We ran r2SCAN on trigonal BaSr2Mg6N6 (P-31m) and found that its hole eff. mass (directional harmonic avg.) is 0.538 m_e, its max. Γ phonon freq. (computed cell) is 524.1 cm⁻¹ and its mixing enthalpy with respect to P-3m1 SrMg2N2 and P-3m1 BaMg2N2 is 11.45 meV/atom.